- a free-standing (-101) film of 8 cation layers cut from monoclinic (P21/c) HfO2, with 1 HF taken up on each face per 35 Å² cell: r²SCAN+rVV10 (remark: not checked against measurements) σ_surf along the 5.18 Å cell vector (tension-positive convention) 0.38 N/m, surface stress perpendicular to the 5.18 Å cell edge (tensile positive) 2.43 N/m, absolute shear surface stress along the 5.18 Å lattice vector 0.01 N/m
- isolated slab with 4 metal-atom layers built from bulk non-polar Pbcn ZrO2 in the (110) orientation, indices in the a, b, c = 5.0, 5.6, 5.2 Å setting, adsorbate-free: r²SCAN+rVV10 (remark: not checked against measurements; the Pbcn crystal isn't quite a minimum; it may have no barrier to the lower form; only metastable) σ_surf along the 5.18 Å cell vector (tension-positive convention) 0.73 N/m, surface stress perpendicular to the 5.18 Å cell edge (tensile positive) 3.39 N/m, absolute shear surface stress along the 5.18 Å lattice vector 3.87 N/m